crystal	symmetry	system	functional	result
La2AgAl7	P-4m2	aluminum-site zinc (ZnAl) (site 2 of 5), 1 out of 28	PBEsol	ΔE_sub -0.26 eV
Hf3Zr2S2Se8	Cm	sheet, 2 layers	r²SCAN+D3(BJ)	energy of cleavage 0.36 J m-2